First-principles data

## InAl2GaSe6, sheet
PBE+D3(BJ) results
directionally averaged hole effective mass (harmonic mean): 0.508 m0